First-principles data

* BaGa2Al2Se7 (space group Pmn21, No. 31): HSE calculated band gap 2.88 eV
* GdAu3O6 (space group R-3): HSE calculated band gap 2.68 eV
* CsLaZnTe3 (space group Cmcm): HSE calculated band gap 2.32 eV [measured: band gap = 2.12 eV (orthorhombic, approximate)]
* CsPrS2 (space group R-3m, No. 166): r2SCAN+rVV10 (remark: 4f levels left out) calculated band gap 2.43 eV
* Ta3W2B5 (space group C2/c, No. 15): r²SCAN calculated band gap 0.00 eV
* (B2P3H12)(BF4) (space group P1, No. 1): HSE calculated band gap 7.24 eV
* Pt3SnO8 (space group P2/m, No. 10): HSE calculated band gap 2.63 eV
* BaSrMg2Zn2P4 (space group P21/m, No. 11): HSE calculated band gap 1.48 eV
* W3O6(P2O7) (space group P-62m, No. 189): GGA-PBEsol calculated band gap 0.00 eV
* TiMo2C2 (space group Cmcm, No. 63): r²SCAN calculated band gap 0.00 eV
* Cs2RbBa2W2O8(AsO4) (space group P-1): r2SCAN0 calculated band gap 6.37 eV
* Zr3TaO3NS4 (space group C2/m, No. 12): r²SCAN calculated band gap 1.12 eV